DFT results

Ba2ZrPbO6 (space group I4/m, tetragonal) was studied in LDA (VWN) (remark: doubtful), where its hole mass (harmonic mean over directions) equals 2.681 m_e.
Within PBEsol, ordered ScAl0.5Ga0.5O3 (space group R-3, rhombohedral) (under an applied pressure of 15 GPa) is found to have a hole mass (harmonic mean over directions) of 1.084 m_e.
wurtzite SnC (space group P6_3mc, hexagonal) ((0001) in-plane biaxial strain of +0.75%) was studied in PW91, where its hole mass (harmonic mean over directions) equals 0.211 m_e.
Within PBE, K2PbSnBr6 (space group P4/mmm) (on the lattice of K2PbSnI6) is found to have a hole mass (harmonic mean over directions) of 0.230 m_e.
Li2S (space group Fm-3m, cubic) (in the unit cell of Li2Se) was studied in LDA, where its hole mass (harmonic mean over directions) equals 0.751 m_e.
Within revPBE+D3(BJ), ordered In0.2Ga0.8P (space group I-4m2, tetragonal) (in the unit cell of InGa4As5) is found to have a hole mass (harmonic mean over directions) of 0.130 m_e.
GeC3O8 (space group C2, monoclinic) was studied in mBJ, where its hole mass (harmonic mean over directions) equals 2.748 m_e.
NaTaN2 (space group R-3m, rhombohedral) (in the unit cell of CuTaN2) was studied in PBEsol, where its hole mass (harmonic mean over directions) equals 0.829 m_e.
cubic perovskite CsSnBr3 ((110) in-plane biaxial strain of +1%) was studied in GLLB-SC, where its hole mass (harmonic mean over directions) equals 0.091 m_e.
Within mBJ, CsLuTi2O6 (space group Amm2, orthorhombic) (under an applied pressure of 6 GPa) is found to have a hole mass (harmonic mean over directions) of 1.570 m_e.
Within r²SCAN, InAlN2 (space group P3m1) (on the lattice of GaAlN2) is found to have a hole mass (harmonic mean over directions) of 0.671 m_e.
Within PBE, cubic Cs3Sb (uniaxial ε_[110] = +2.4%, ε⊥ = 0) (remark: doubtful) is found to have a hole mass (harmonic mean over directions) of 0.705 m_e.
NaAgTaNbO6 (space group R3, rhombohedral) was studied in PBEsol (remark: doubtful), where its hole mass (harmonic mean over directions) equals 2.242 m_e.
Within TPSS, Pb3ZrHf2O9 (space group Pm, monoclinic) is found to have a hole mass (harmonic mean over directions) of 0.617 m_e.
Na4SSe (space group P4/mmm) was studied in PBEsol (remark: doubtful), where its hole mass (harmonic mean over directions) equals 0.825 m_e.
Ga2Se3 (space group P6_122, hexagonal) was studied in RPBE, where its hole mass (harmonic mean over directions) equals 0.612 m_e.